We ran HSE on As2Au3Cs3 (space group P6_3mc, hexagonal) and found that its calculated bandgap energy is 1.65 eV.
When beta-sodium gallate is calculated with HSE, the calculated bandgap energy is 4.65 eV.
When Ba3Pb4Se2Te5 (space group R-3m, rhombohedral) is calculated with r²SCAN+rVV10, the calculated bandgap energy is 1.33 eV.
We ran HSE on Se2Te (space group C2, monoclinic) and found that its calculated bandgap energy is 1.22 eV.
We ran r²SCAN on B2CoY (space group Pnma, orthorhombic) (nonmagnetic calculation) and found that its calculated bandgap energy is 0.00 eV.
When As2CsIn3Te2 (space group I-4m2, tetragonal) is calculated with r²SCAN+rVV10, the calculated bandgap energy is 0.60 eV.
We ran HSE on AuP3Si2 (space group Imm2, orthorhombic) and found that its calculated bandgap energy is 0.00 eV.
When Co2HNaO4 (space group P2_1/m, monoclinic) (nonmagnetic calculation) is calculated with r²SCAN, the calculated bandgap energy is 1.69 eV.
We ran r²SCAN on GaRbS3 (space group P2_1/c, monoclinic) and found that its calculated bandgap energy is 2.77 eV.
We ran r²SCAN on ordered Cd0.5Zn0.5As2 (space group F222, orthorhombic) and found that its calculated bandgap energy is 0.71 eV.
When Cs3NbO4 (space group Imm2, orthorhombic) is calculated with HSE, the calculated bandgap energy is 5.01 eV.
When Sn2Ta (space group Fddd, orthorhombic) is calculated with r²SCAN, the calculated bandgap energy is 0.00 eV.
When perovskite potassium magnesium fluoride (space group Pm-3m, cubic) is calculated with an optimally tuned hybrid, the calculated bandgap energy is 13.31 eV.
We ran r²SCAN+D4 on ZrCl3 (zirconium trichloride) (space group C2/m, monoclinic) and found that its calculated bandgap energy is 0.53 eV.
We ran r²SCAN+rVV10 on Au3Bi2K3 (space group Pmmn, orthorhombic) and found that its calculated bandgap energy is 0.71 eV.
We ran r²SCAN on Ta9Si4B (space group Fmmm) and found that its calculated bandgap energy is 0.00 eV.
We ran HSE on Cs2S (caesium sulfide) (space group P6_3/mmc, hexagonal) and found that its calculated bandgap energy is 3.24 eV.
When α-tungsten(VI) oxide (space group P4/ncc, tetragonal) is calculated with HSE, the calculated bandgap energy is 2.38 eV. When WO3 (P21/c) is measured, the band gap is 2.7 eV (n-type).
We ran r²SCAN+rVV10 on CrBr2 (chromium(II) bromide) (space group P2_1/c, monoclinic) and found that its calculated bandgap energy is 0.87 eV.
We ran HSE on CuLiTe (space group F-43m, cubic) and found that its calculated bandgap energy is 2.25 eV.
When CuN2P (space group Pna2_1, orthorhombic) is calculated with HSE, the calculated bandgap energy is 3.84 eV.
When ordered CuIn0.5Al0.5S2 (space group I-42m, tetragonal) is calculated with HSE, the calculated bandgap energy is 1.79 eV.
We ran r²SCAN+rVV10 on PbIBr (lead bromide iodide) (space group I4/m, tetragonal) and found that its calculated bandgap energy is 2.97 eV.
When Ba2FeO6Sb (space group Cmmm, orthorhombic) is calculated with PBE+U, the calculated bandgap energy is 1.34 eV.